First-principles data

Crystal; Symmetry; Case; Theory; Remark; Substitution energy [eV]
hexagonal HfCu2Al; P63/mmc; silicon-on-aluminum substitution (Si_Al), site fraction 1/8; vdW-DF3-opt1; doubtful: it includes the strain energy of another functional's geometry; 0.02
KGaPo2; I4/mcm; Ge substituting for Ga, 1 in 8; DFT-LDA; doubtful: it includes the strain energy of another functional's geometry; 0.73